Q: What does Stillinger-Weber (force field) give for Zn<sub>7</sub>S<sub>3</sub>Se<sub>4</sub> (Imm2) (-0.5% biaxial strain in the (001) plane)?
A: The energy relative to the unstrained cell is 0.396 meV/atom and the mean in-plane stress, positive in tension is -0.584 GPa.

Q: What does r2SCAN meta-GGA give for PtCu<sub>3</sub> (P4/nmm) (+2.4% biaxial strain in the (001) plane, other dimensions held) (remark: doubtful)?
A: The energy relative to the unstrained cell is 15.98 meV/atom.

Task: estimate the r2SCAN meta-GGA result for Ba<sub>2</sub>TiSnS<sub>6</sub> (P4mm) (-0.8% biaxial strain in the (001) plane).
Answer: energy relative to the unstrained cell 1.034 meV/atom, mean in-plane stress, positive in tension -0.763 GPa and density of states within about 0.2 eV of the Fermi level 0.167 states/eV per atom

Q: What does r2SCAN meta-GGA give for ZrTiGe2O8 (I-4) (-1.2% biaxial strain in the (001) plane)?
A: The energy relative to the unstrained cell is 4.516 meV/atom and the mean in-plane stress, positive in tension is -6.106 GPa.

Q: What does MEAM (force field) give for A15 Mo3Pt (Pm-3n) (-2% biaxial strain in the (001) plane)?
A: The energy relative to the unstrained cell is 23.24 meV/atom and the mean in-plane stress, positive in tension is -13.36 GPa.

Q: What does GGA-PBEsol give for Al<sub>8</sub>PAs<sub>5</sub>Sb<sub>2</sub> (R3m) (-0.5% biaxial strain in the (11-20) plane)?
A: The energy relative to the unstrained cell is 0.554 meV/atom and the mean in-plane stress, positive in tension is -0.698 GPa.

Q: What does DFT-LDA give for K2NiF4-type Ba<sub>2</sub>ZrO<sub>4</sub> (+1.5% shear strain between [001] and [100])?
A: The energy relative to the unstrained cell is 0.554 meV/atom and the shear stress is 0.731 GPa.

Task: estimate the r2SCAN meta-GGA result for silica (Cc) (+1.5% biaxial strain in the (001) plane).
Answer: energy relative to the unstrained cell 0.786 meV/atom and mean in-plane stress, positive in tension 0.880 GPa

Q: What does SevenNet-l3i5+D3(BJ) (machine-learned potential) give for Hf<sub>2</sub>SnS<sub>4</sub>Se<sub>2</sub> (P3m1) (+0.75% biaxial strain in the (0001) plane)?
A: The energy relative to the unstrained cell is 1.155 meV/atom and the mean in-plane stress, positive in tension is 1.062 GPa.

Q: What does MACE-MPA-0 (machine-learned potential) give for Co2CrGaO6 (R3) (+0.8% biaxial strain in the (0001) plane)?
A: The energy relative to the unstrained cell is 1.081 meV/atom and the mean in-plane stress, positive in tension is 2.236 GPa.

Q: What does PET-OMAD-S (machine-learned potential) give for Ta<sub>2</sub>W<sub>9</sub>Mo (P-3m1) (+1.6% biaxial strain in the (11-20) plane, other dimensions held)?
A: The energy relative to the unstrained cell is 15.17 meV/atom and the mean in-plane stress, positive in tension is 9.177 GPa.

Q: What does r2SCAN meta-GGA give for Sc<sub>4</sub>TiCd<sub>5</sub> (P4/mmm) (+1% biaxial strain in the (110) plane) (remark: doubtful)?
A: The energy relative to the unstrained cell is 2.201 meV/atom and the mean in-plane stress, positive in tension is 1.594 GPa.

Task: estimate the PET-OMAD-S (machine-learned potential) result for Mg<sub>2</sub>HfPb (P4/mmm) (+2.25% shear strain between [100] and [001]).
Answer: energy relative to the unstrained cell 1.426 meV/atom and shear stress 0.950 GPa

Task: estimate the MACE-MPA-0 (machine-learned potential) result for B2 rhodium aluminide (Pm-3m) (-0.75% biaxial strain in the (001) plane).
Answer: energy relative to the unstrained cell 1.557 meV/atom and mean in-plane stress, positive in tension -2.459 GPa

Q: What does MACE-MPA-0 (machine-learned potential) give for BaZnSi (P6<sub>3</sub>/mmc) (-1.2% biaxial strain in the (10-10) plane)?
A: The energy relative to the unstrained cell is 2.252 meV/atom and the mean in-plane stress, positive in tension is -1.111 GPa.

Q: What does CHGNet 0.3.0 (machine-learned potential) give for L12-ordered CrPt<sub>3</sub> (-3% biaxial strain in the (110) plane)?
A: The energy relative to the unstrained cell is 14.66 meV/atom and the mean in-plane stress, positive in tension is -5.593 GPa.